Computed values

Within PET-OMat-S (machine-learned potential), Cd4TeSe3 [P63mc] is found to have a formation energy of -0.58 eV per atom.
a (11-20)-oriented KYS2 surface [No. 166] (t_film = 8.1 Å) was studied in DFT (PBE), where its electron affinity equals 2.18 eV.